First-principles data

Calculations on adsorbed CH3 on the (111) surface of copper (simulation cell of 0.9 nm² in the surface plane) with rev-vdW-DF2 yield an average adsorption energy per adsorbate at a coverage of 8.9 nm⁻² (negative if bound) of -1.51 eV and an average adsorption energy per adsorbate at a coverage of 10.0 nm⁻² (negative if bound) of -1.43 eV.
With r²SCAN+rVV10, we obtain for a loss peak (mostly the O-H stretch of OH bonded to Hf) in the infrared difference spectrum (after less before, reacting groups only, field normal to the surface, 20 cm-1 line width) of the step O-H* + SiMe3(NMe2) → O-SiMe3* + HNMe2 on hydroxylated m-HfO2(-111) with 2.3 terminal and 2.3 bridging OH groups per nm² (lateral cell size 1.3 nm²) (remark: not checked against measurements; the product may have lower forms) a per-cell reduction in infrared intensity I_IR, from peak height as a single-line equivalent of 13 km/mol.
Calculations on dissociation of adsorbed BHOC(CF3)(CHC(CF3)(O)) into adsorbed BOC(CF3)(CHC(CF3)(O)) and an adsorbed H atom on the (0001) surface of Ru with optB88-vdW//rev-vdW-DF2 (remark: the same calculation in rev-vdW-DF2 missed its lab check) yield a forward barrier E_a,fwd, referenced to the adsorbed reactant of 0.23 eV.
With r²SCAN, we obtain for near-interface Sn_In plus H in an a-Al2O3/a-In3GaZn2O8 stack (a-In3GaZn2O8 side of interface 1, d = 2.4 Å) (remark: one site in one model; not checked against measurements) a binding energy (positive if bound) relative to interstitial H 5.3 Å into the amorphous In3GaZn2O8, Fermi level at the VBM of amorphous In3GaZn2O8 of -0.54 eV, an E_B, positive when bound, relative to interstitial H 5.3 Å deep in amorphous In3GaZn2O8, E_F at the centre of the amorphous In3GaZn2O8 gap of -0.54 eV and a binding energy versus interstitial H 5.3 Å into amorphous In3GaZn2O8, positive if bound, n-type limit with E_F at the a-In3GaZn2O8 CBM of -0.54 eV.
With scalar-relativistic LDA, we obtain for a single gas-phase pair of neutral N and Ga atoms (lowest-energy state found, with respect to the isolated atoms) (remark: not checked against measurements) an interaction energy at a separation of 0.4 Å of 855.9 eV, an interaction energy at a separation of 0.45 Å of 599.2 eV, an interaction energy at a separation of 0.5 Å of 427.4 eV, an interaction energy at a separation of 0.6 Å of 230.4 eV, an interaction energy at a separation of 0.7 Å of 132.2 eV and an interaction energy at a separation of 0.8 Å of 78.62 eV.
With PBEsol + Boltzmann transport with a constant mean free path, we obtain for Sn1 Sr1 (space group Cmcm) (r²SCAN geometry, c < a < b setting) (remark: not checked against measurements) a Δρ_⊥/ρ_0 (orbital, averaged over three axes, Bλ = 100 T·nm) of 1.0 %, a Δρ_⊥/ρ_0 (orbital, averaged over three axes, Bλ = 1000 T·nm) of 38 %, an orbital magnetoresistance with field parallel to current (average of three axes, B times mean free path = 100 T nm) of 0.41 % and an orbital magnetoresistance with field parallel to current (average of three axes, B times mean free path = 1000 T nm) of 8.8 %.
With LDA, we obtain for anatase TiO2 with 1 Mg for Ti and 2 Sb for Ti in 8 formula units (lowest arrangement found, stress-free, space group P2, the ideal anatase cell's axes a ≤ b, single domain at 0 K and fixed strain) (remark: the same calculation in r2SCAN+rVV10 missed its lab check) a ⟨ε_s⟩ of 23.5, a static dielectric constant along a of 27.1, a static permittivity ε_b of 27.1 and a static permittivity ε_c of 16.3.
With r²SCAN+rVV10, we obtain for a C atom (in C7H9O2Si; bonded to 3 H and O) of the adsorbed product of the step O-SiPh(OMe)2* + H2O → O-SiPh(OH)(OMe)* + MeOH (earlier: SiPh(OMe)3 binds at O-H and loses OMe as MeOH) on OH-terminated amorphous SiO2 (4.1 OH nm⁻²) (adsorbed at a surface density of 0.69 × 10¹⁴ per cm²) (remark: one small patch, and a learned potential made the glass; the surface is metastable, as it has a lower form; the product may have lower forms) an internuclear distance of the carbon-hydrogen bond of 1.09 Å, an internuclear distance of the carbon-oxygen bond of 1.43 Å and a perpendicular height above the outermost heavy atom of the adsorbate-free substrate of 2.5 Å.
With r²SCAN-D4//PBE0-D3(BJ), we obtain for gaseous ZrCl4 (10 Pa in 100 Pa of N2) (remark: not checked against measurements) a log10 of the equilibrium monomer fraction at 100 °C, per formula unit of 0.0, a log10 of the equilibrium monomer fraction at 200 °C, per formula unit of 0.0, a log10 of the equilibrium monomer fraction at 300 °C, per formula unit of 0.0 and a log10 of the equilibrium monomer fraction at 400 °C, per formula unit of 0.0.
With transition-state theory on CCSD(T)//PBE0-D3(BJ), we obtain for the gas-phase reaction Zr(OEt)4 + H2S → Zr(OEt)3(SH) + EtOH (remark: not checked against measurements; the saddle lies below the separated products; the barrier from the reactants' complex may be much higher) a log10 of the pseudo-first-order rate constant in s⁻¹ at 100 Pa of co-reactant and 200 °C of 0.5, a log10 of the pseudo-first-order rate constant in s⁻¹ at 100 Pa of co-reactant and 300 °C of 0.8 and a log10 of the pseudo-first-order rate constant in s⁻¹ at 100 Pa of co-reactant and 400 °C of 1.0.
With optB88-vdW on rev-vdW-DF2 geometries, we obtain for an ordered monolayer of the phosphonic acid C4H11O3P (R-PO(OH)2 → RPO3H* + ½ H2, R = butyl) on pristine (111) facet of Au (3.92 molecules/nm², 2 per cell) (remark: this kind of calculation missed its lab check; such changes were mostly too negative; noisy by about 0.05 eV; without the herringbone reconstruction) a change in work function after coating (Δφ) of -1.04 eV.
With DD-r²SCAN, we obtain for O on the N site in β-Si3N4 (space group P63/m) (N site, CN = 3 (Si), d_avg = 1.73 Å, M = 0 μB (q = +1), 1 μB (q = 0)) (remark: one charge is never the lowest (negative U)) a total mass-weighted distortion ΔQ (+1/0) of 6.06 amu^½ Å and a maximum atomic displacement between charge states +1 and 0 of 1.08 Å.